Computed values

HSE06 run on rutile GeO₂ (P4₂/mnm), +1.5% biaxial strain in the (001) plane finished: theoretical direct band gap = 2.605 eV; vs measured: unstrained GeO2 (rutile, P42/mnm): band gap = 4.68 eV
PET-OMat-S (machine-learned potential) run on Mg₃Zn₅Se₂Te₆ (R3m) finished: mean atomic volume = 29.7 Å^3/atom
PBE run on PtZnGe₂ (P-3m1) finished: C13 = 50.71 GPa, C33 = 174.1 GPa, C44 = 26.28 GPa, ν_VRH = 0.356, speed of sound (longitudinal, polycrystalline) = 3.602 km s⁻¹, shear sound speed (polycrystalline) = 1.703 km s⁻¹
LDA run on Br₂Cl₃F₃ (Cm) (remark: doubtful: it relaxed to a cell whose proportions differ from the given one's by over 8%) finished: formation energy from the elements = -0.67 eV atom⁻¹